tetragonal Mg₅PrY₂ [I4/mmm, No. 139] by DFT-PBEsol => volume per atom 25.7 Å³ per atom
triclinic C₂Cl₁₆Si₆ [P1̄, No. 2] by revPBE0 => calculated min. direct gap 6.846 eV
orthorhombic K₂BaIrO₅ [Immm, No. 71], at 4 GPa by DFT-r2SCAN => a-axis length 3.811 angstrom, b 5.817 angstrom, lattice parameter c 12.32 angstrom, crystal density 5.933 g/cm³, ⟨d_NN⟩ 2.172 angstrom, distance from iridium to the closest atom in its first coordination shell 1.905 angstrom
Sc2Pd3Ag [P4mm] by DFT-r2SCAN => a-axis length 3.416 angstrom, lattice parameter c 8.895 angstrom, crystal density 8.270 g/cm³, ⟨d_NN⟩ 2.786 angstrom, distance from palladium to the closest atom in its first coordination shell 2.731 angstrom, distance from Pd to its farthest first-shell neighbor 3.416 angstrom